Calculated properties

According to PBEsol on HSE06 geometries, Cr_{Ga} in gallium nitride (charge +1, spin 1, about C3v symmetry, nucleus: Ga with 4 N at 1.93 to 2.00 Å, 3.18 Å from the atom with the most spin, mean of 3 alike) has a quadrupole coupling eQVzz/h of ⁶⁹Ga of 17.1 MHz and a net spin on the atom (in its Voronoi cell) of 0.008 electrons.